Computed values

r2SCAN-L gives a neutral interstitial B atom in La2Rh3Ge (R-3m, #166) (calculated in a cell of 24 atoms) an average DOS within approximately ±0.4 eV of the Fermi level of 0.543 states/eV per atom. DFT (r2SCAN) predicts that an Al-on-Ni substitution in MgNiSi (P4/nmm, #129) (1 out of 8) (remark: doubtful) has a ΔE_sub of 0.79 eV.